Calculated properties

crystal, symmetry, system, theory, remark, result
InAs(110) (clean surface), -, "C atom (in C6H14N; bonded to 3 H and C; one of 4 alike) of the adsorbed product of the step SiH3(NiPr2) → SiH3* + NiPr2*, surface coverage 0.64 nm⁻²", r²SCAN ΔSCF on r²SCAN+rVV10 geometries, not checked against measurements; the product may have lower forms, core-level C 1s binding-energy shift (relative to C bonded to 3 H and C in gaseous SiH3(NiPr2)) -1.50 eV; initial-state part of the C 1s shift (relative to C bonded to 3 H and C in gaseous SiH3(NiPr2)) -0.06 eV; final-state (screening) part of the C 1s shift (relative to C bonded to 3 H and C in gaseous SiH3(NiPr2)) -1.44 eV
HfSi2, No. 63, "(110) cleavage, C49 (axes c < a < b), 0.70 Å gap between the separated planes, Si outermost on each side", DFT (r2SCAN), r2SCAN probably overstates the clean faces' magnetism, rigid separation energy (at a rigid opening of 0.15 Å) 0.109 J/m²; rigid separation energy (at a rigid opening of 0.3 Å) 0.380 J/m²; rigid separation energy (at a rigid opening of 0.45 Å) 0.739 J/m²; rigid separation energy (at a rigid opening of 0.6 Å) 1.130 J/m²; rigid separation energy (at a rigid opening of 0.8 Å) 1.642 J/m²; rigid separation energy (at a rigid opening of 1.05 Å) 2.218 J/m²
unmodified iridium (111), -, "ordered monolayer of the alcohol C8H18O (R-OH → RO* + ½ H2, R = octyl), molecular coverage 5.24 nm⁻², 1 per periodic cell", r²SCAN+rVV10 on rev-vdW-DF2 geometries, not checked against measurements, work function of the uncoated surface 5.64 eV
non-polar orthorhombic (Pbcn) Hf0.5Zr0.5O2 with C on 3.12% of the anion sites and compensating vacancies on 3.12% of the O sites, -, "stress-free, one quasi-random Hf16Zr16C2O60 cell", r²SCAN+rVV10, -, effective coordination number of C 3.7; mean bond length of C 2.219 Å
Pd_2 on α-cristobalite SiO2(101) with 4.9 F/nm², -, "lowest-lying isomer found, unreacted with the support", DFT (PBEsol), the same calculation in r2SCAN+rVV10 missed its lab check, energy per atom relative to the bulk metal 3.18 eV; binding energy per atom against free atoms (positive if bound) 1.27 eV
"indium zinc oxide (amorphous, 2 In per 1 Zn)", -, "O atom (bonded to 3 In and 1 Zn at 1.98 to 2.26 Å), pristine structure from quench run 3", HSE06 on r²SCAN geometries, such values missed their lab check; a learned potential made the glass, quadrupole coupling C_Q of ¹⁷O 1.91 MHz
"a-SiOₓ (x = 1.75, Si40O70 model)", -, "reaction Si-O + HBr → Si-Br + H-O of one molecule with one Si-O bond, in the product state after cleavage of one typical Si–O bond (length 1.62 Å, Si–O–Si angle 127°, Si center bound to 4 O, departing O to 2 Si)", r²SCAN+rVV10, the glass is a bond-switching model; the attacked bond doesn't fully break, Bader charge of the attacked Si 3.14 e; Bader charge of the leaving O -1.55 e; Bader charge of the molecule's Br -0.68 e; Bader charge of the transferred H 0.70 e
alpha-GaN, -, "Li_Ga-Mn_Ga pair, charge +1, spin 1/2, about Cs symmetry, nucleus: Ga with 4 N at 1.93 to 1.95 Å, 5.19 Å from the atom with the most spin", DD-PBE0 on HSE06 geometries, the ground state is unsure; may not be the lowest state of this charge; may be spin-contaminated; the isotropic part lacks core polarization, isotropic ⁶⁹Ga hyperfine coupling a 93.4 MHz; axial ⁶⁹Ga hyperfine coupling b (A∥ = a + 2b) -1.35 MHz